DFT results

| Formula | Space group | Case | Method | Mean electron effective mass [electron masses] |
|---|---|---|---|---|
| CdSnS2 | R3m | +1.5% uniaxial strain along [1-100], other dimensions held | r2SCAN+rVV10 | 0.44 |